Computed values

[DFT-LDA] ZnCoIr2(100) surface in I-4m2, thickness t = 5.5 Å: work function = 5.2 eV